- F-terminated α-quartz SiO2(0001) (9.7 F/nm²), etch step (*O)2SiF2 + CH3F(g) → (*O)SiF3 + *OCH3 (CH3F breaking the Si-O back bond), 1.44 nm² cell: transition-state theory on rev-vdW-DF2//r2SCAN+rVV10 (remark: r2SCAN+rVV10 missed its lab check on barriers) log10 reaction rate (s⁻¹ per free site, from gas, 1 Torr, 25 °C) -40.7, log10 reaction rate (s⁻¹ per free site, from gas, 1 Torr, 250 °C) -22.7, log10 reaction rate (s⁻¹ per free site, from gas, 1 Torr, 600 °C) -12.8, log10 of the rate constant in s⁻¹ for passage from the adsorbed state through the TS at 25 °C -33.0, log10 of the rate constant in s⁻¹ for passage from the adsorbed state through the TS at 250 °C -14.2
- Pca2_1 HfO2 (001) slab in vacuum (2 cation layers), polar axis c, in-plane lattice relaxed, with areas as cut, bare, faces named by its polarization as cut: r2SCAN on r2SCAN+rVV10 geometries (remark: not checked against measurements) bulk energy of the parent phase with respect to monoclinic P21/c bulk 61.7 meV per cation
- gaseous Co(CO)2(NO)(NMe3): PBE0-D3(BJ) molecular dipole moment 4.97 D, orbital energy of the HOMO -5.85 eV, calculated HOMO-LUMO energy gap 4.46 eV, vibrational zero-point energy 386.2 kJ/mol, S⦵(298 K) 482 J/(mol K), harmonic frequency of the mode with the highest IR intensity 2079 cm^-1
- amorphous In-Ga-O with In:Ga = 1:1, O atom (bonded to 2 In and 1 Ga; to 3 In and 1 Ga without the defect; 2.35 Å from the defect) at an O vacancy (charge +2; the missing O was bonded to 3 In and 1 Ga; nearest metals Ga at 2.0 Å, In at 2.3 Å, In at 2.5 Å, In at 2.7 Å and In at 3.3 Å): r²SCAN (remark: such values missed their lab check; a learned potential made the glass) nuclear quadrupole coupling constant C_Q of ¹⁷O 5.17 MHz, EFG asymmetry parameter η 0.30
- Si(nPr)(OMe)3 adsorbed on Si(100)-(2×1), with one Cl on each dimer atom, coverage 0.42 per nm², intact: RPBE-D3//r2SCAN+rVV10 (remark: not checked against measurements) adsorption energy E_ads (negative = exothermic) -0.45 eV
- the gas-phase dissociative ionization e⁻ + MoF2Cl4 → MoFCl4 + F⁺ + 2 e⁻: ωB97M-V//ωB97X-D3(BJ) (remark: not checked against measurements) Eth (thermochemical, 0 K) 20.07 eV
- L21 Ni2HfAl: r2SCAN + SOC + Boltzmann transport (remark: the same calculation in r2SCAN missed its lab check; the mean free path is too short for Boltzmann transport to be reliable) ρph(295 K) 39.1 μΩ cm, ρph(373 K) 49.4 μΩ cm, ρph(673 K) 87.1 μΩ cm
- F adlayer on the Ru(0001) surface, 1.02 nm² cell: rev-vdW-DF2 average formation energy per adsorbate at a coverage of 1.0 nm⁻², relative to gas-phase F2 -3.10 eV, average formation energy per adsorbate at a coverage of 3.9 nm⁻², relative to gas-phase F2 -3.09 eV, average formation energy per adsorbate at a coverage of 5.9 nm⁻², relative to gas-phase F2 -3.09 eV, average formation energy per adsorbate at a coverage of 7.9 nm⁻², relative to gas-phase F2 -3.06 eV, average formation energy per adsorbate at a coverage of 9.8 nm⁻², relative to gas-phase F2 -2.99 eV, average formation energy per adsorbate at a coverage of 11.8 nm⁻², relative to gas-phase F2 -2.91 eV
- ScAl (Pm-3m), vacancy on the Al sublattice (V(Al)): r2SCAN + defect scattering theory (remark: not checked against measurements) Δρ0/c in the dilute limit 10.7 μΩ cm per at.%
- Pca2_1 Hf0.5Zr0.5O2 (101) slab in vacuum (4 cation layers), polar axis c, Hf and Zr in alternate planes, with 1 × (OH⁻ added on the positive face and H⁺ added on the negative face) per 37 Å² cell: r2SCAN+rVV10 (remark: not checked against measurements) surface energy (mean of both faces, relative to the crystal and free H2O at 0 K) 1.46 J/m2, energy measured from the monoclinic (P21/c) bulk and a reservoir of free H2O at 0 K 876.8 meV per cation, bulk energy of the parent phase with respect to monoclinic P21/c bulk 38.7 meV per cation, ΔE per surface charge pair added by H2O uptake, vs. the bare slab (negative if favorable) -2.819 eV
- a single Mo adatom on Ir(111) under 3% of biaxial compression: transition-state theory on PBEsol with r2SCAN+rVV10's prefactor (remark: not checked against measurements) hop frequency per pathway in the easiest direction at 25 °C 49000 s⁻¹, hop frequency per pathway in the easiest direction at 100 °C 1.9e+06 s⁻¹, hop frequency per pathway in the easiest direction at 250 °C 1.2e+08 s⁻¹, hop frequency per pathway in the easiest direction at 400 °C 1.2e+09 s⁻¹
- amorphous MoO3 with an OH density of 4.1 nm⁻², as a model of native Mo oxide, reaction O-H* + Ru(tmm)(CO)3 → O-Ru(CO)3(tmm·H)* (Ru(tmm)(CO)3 = tricarbonyl(trimethylenemethane)ruthenium) at a full inhibitor layer of (dimethylamino)trimethylsilane (bound by SiMe3(NMe2) + H* → SiC3H9* + C2H7N; 2.7 per nm²), less one molecule per cell,, 1.46 nm² cell: r2SCAN+rVV10 (remark: not checked against measurements; a structure isn't fully relaxed; from a constrained structure, not a true saddle; one patch of a glass that a learned potential made) surface reaction barrier starting from the adsorbed state 0.79 eV